[hybrid DFT (HSE06)] La2Zn2SbAsO2 (P2/m): magnetic moment = 0.00 μB per atom
[r²SCAN+rVV10] Na3Li4Ag2As3 (Cc): magnetic moment = 0.00 μB per atom